First-principles data

diffusion of the pair of substitutional Cl and a vacancy on Al sites along the Σ3 (112)[1-10] symmetric tilt grain boundary in L12 Al3Sc | DFT-r2SCAN (remark: not checked against measurements) | segregation energy from the same defect in bulk Al3Sc (negative if bound) -1.78 eV